DFT results

We ran HSE on Si-site Pb in β-silicon nitride (μ_tot(q = 0) = 0 μB, μ_tot(q = -1) = 1 μB) (remark: one charge is never the lowest (negative U)) and found that its configuration-coordinate difference ΔQ between the q = 0 and q = -1 equilibrium geometries is 1.74 amu^½ Å and its largest atom displacement on changing charge state, 0/-1 is 0.18 Å. We ran HISS on Hf-site Li in monoclinic hafnium oxide [P21/c, monoclinic] (μ_tot(q = 0) = 1 μB, μ_tot(q = -1) = 0 μB) and found that its configuration-coordinate difference ΔQ between the q = 0 and q = -1 equilibrium geometries is 3.63 amu^½ Å and its largest atom displacement on changing charge state, 0/-1 is 0.28 Å.